Formula & Symmetry & Case & Method & Ionization potential (IP) [eV] \\
\hline
Ca2ScBiO6(010) slab & No. 14 & 11.5-Å-thick slab & PBEsol & 6.10 \\